Crystal; Symmetry; System; Method; Result
Sb2AsS2; #12; -; rVV10; min. optical phonon freq. at Γ (imag. as negative) 24.60 cm⁻¹
Ag4Al3; #71; under biaxial strain of +2% in the (001) plane, other dimensions fixed; PET-MAD-S 1.6 (machine-learned potential); min. optical phonon freq. at Γ (imag. as negative) 33.75 cm⁻¹
spinel zinc gallate; -; -; GFN1-xTB (tight binding); min. optical phonon freq. at Γ (imag. as negative) 69.91 cm⁻¹
BaTa2P2; #139; -; DFT-PBEsol; "min. optical phonon freq. at Γ (imag. as negative) 81.45 cm⁻¹; phonon-limited basal-plane resistivity at 300 K 15.34 μΩ-cm; phonon-limited resistivity along the c axis at 300 K 56.34 μΩ-cm; e-ph coupling constant 0.355; electron mean free path λ (300 K) 8.930 nm"